DFT results

According to r²SCAN, the (110) surface of Nb3MoBS4 (I4/mcm) has a surface energy σ of 0.00 J/m². According to r²SCAN, the LiNbO3-type PbZnO3(0001) surface (remark: may be polar) has a surface energy σ of 1.26 J/m². At the r²SCAN level, the VMnCo3Si(01-12) surface (R3m, No. 160) shows a surface energy σ of 2.35 J/m². At the r2SCAN+rVV10 level, the Li2MgCl4(110) surface (Imma, No. 74) shows a surface energy σ of 0.35 J/m². At the r²SCAN level, the NiRh2(110) surface (Immm, No. 71) shows a surface energy σ of 2.03 J/m². At the r²SCAN level, the (100) surface of ReFeP (Pnma) (no spin) shows a surface energy σ of 2.97 J/m². According to r²SCAN, the FeCoB(101) surface (Ima2, No. 46) has a surface energy σ of 2.70 J/m². At the r²SCAN level, the Cs4NaSnWO3F9(0001) surface (R3m, No. 160) shows a surface energy σ of 0.22 J/m². At the r²SCAN level, the Bi8In3IrTa3SbO28(010) surface (P1, No. 1) (remark: may be polar) shows a surface energy σ of 0.89 J/m². According to r²SCAN, the (021) surface of Ba5Nb2O9(O2) (C2/c) has a surface energy σ of 0.83 J/m². According to r²SCAN, the Zn2Be3Te5(10-3) surface (P21, No. 4) has a surface energy σ of 0.34 J/m². According to r²SCAN, the ordered AlAs0.5P0.5(10-13) surface (P3m1, No. 156) has a surface energy σ of 1.07 J/m². According to r²SCAN, the MgNi3Cu2(01-15) surface (R3m, No. 160) has a surface energy σ of 1.70 J/m². At the r²SCAN level, the Gd3SiO5N(131) surface (Cmc21, No. 36) (remark: may be polar) shows a surface energy σ of 1.45 J/m². At the r²SCAN level, the ScTiNiSi2(001) surface (C2/m, No. 12) (no spin) shows a surface energy σ of 1.82 J/m². According to r²SCAN, the Mo3Ru(111) surface (Pm-3n, No. 223) has a surface energy σ of 3.03 J/m². According to r2SCAN+rVV10, the MgIn3As3Te(11-20) surface (R3m, No. 160) has a surface energy σ of 0.62 J/m². According to r²SCAN, the TiSi2O6(210) surface (P43212, No. 96) has a surface energy σ of 1.49 J/m². At the r²SCAN level, the (10-1) surface of LiPbB5O10 (P21/c) shows a surface energy σ of 0.86 J/m². According to r²SCAN, the ordered In0.2Al0.8N(001) surface (P21, No. 4) has a surface energy σ of 2.18 J/m². According to r2SCAN+rVV10, the CeNi3(011) surface (Pmma, No. 51) (no spin) has a surface energy σ of 1.85 J/m². At the r²SCAN level, the Ac3Se4(211) surface (I-43d, No. 220) shows a surface energy σ of 0.60 J/m². At the r2SCAN+rVV10 level, the (011) surface of Lu2CdSe4 (Pnma) shows a surface energy σ of 0.75 J/m². At the r²SCAN level, the (0001) surface of BiGeTaO6 (P312) (another cut) (remark: may be polar) shows a surface energy σ of 2.14 J/m². According to r2SCAN+U, the (110) surface of Ca3Mg21Mn4O32 (Cmmm) has a surface energy σ of 1.01 J/m². According to r²SCAN, the (10-13) surface of TiWC2 (P63/mmc) has a surface energy σ of 2.88 J/m². According to r2SCAN+rVV10, the cadmium indium sulfide(311) surface (Fd-3m, No. 227) has a surface energy σ of 0.70 J/m². According to r2SCAN+rVV10, the potassium lanthanum sulfide(0001) surface (R-3m, No. 166) has a surface energy σ of 0.60 J/m². At the r²SCAN level, the MgZn2Be2Te5(321) surface (C2, No. 5) shows a surface energy σ of 0.36 J/m². According to PBEsol, the Zn12As7Te2(112) surface (C2/m, No. 12) has a surface energy σ of 0.42 J/m². According to r²SCAN, the cobalt mononitride(310) surface (P42/mnm, No. 136) has a surface energy σ of 1.40 J/m². At the r²SCAN level, the (101) surface of AgCd2BS4 (I-42m) shows a surface energy σ of 0.52 J/m².